Calculated properties

PBEsol (partly with r²SCAN force constants) + T-matrix and Boltzmann transport gives Y_C in 4H-silicon carbide (4H polytype, quasi-cubic (k) C site, charge +2, 1 unpaired electron, Y relaxed off the site, no free-carrier scattering, 1e20 defects/cm³) (remark: the same calculation in r2SCAN missed its lab check on dopants that give free carriers; the defect's scattering is probably a little low; leaves out scattering by the defect's spin or reorientation; from a small supercell, whose images affect the defect strongly) an average defect scattering rate of 2 THz phonons from the force-constant difference alone of 0.81 ns⁻¹, an average defect scattering rate of 3 THz phonons from the force-constant difference alone of 6.1 ns⁻¹, an average defect scattering rate of 4 THz phonons from the force-constant difference alone of 110 ns⁻¹, an average defect scattering rate of 6 THz phonons from the force-constant difference alone of 120 ns⁻¹, an average defect scattering rate of 8 THz phonons from the force-constant difference alone of 220 ns⁻¹ and an average defect scattering rate of 12 THz phonons from the force-constant difference alone of 240 ns⁻¹.
PBEsol (partly with r²SCAN force constants) + T-matrix and Boltzmann transport gives Sb_Ga in α-gallium oxide (No. 167) (neutral, 1e20 defects/cm³) (remark: the same calculation in r2SCAN missed its lab check) an average defect scattering rate of 1.5 THz phonons from the force-constant difference alone of 1.2 ns⁻¹, an average defect scattering rate of 2 THz phonons from the force-constant difference alone of 4.0 ns⁻¹, an average defect scattering rate of 3 THz phonons from the force-constant difference alone of 39 ns⁻¹, an average defect scattering rate of 4 THz phonons from the force-constant difference alone of 76 ns⁻¹, an average defect scattering rate of 6 THz phonons from the force-constant difference alone of 33 ns⁻¹ and an average defect scattering rate of 8 THz phonons from the force-constant difference alone of 110 ns⁻¹.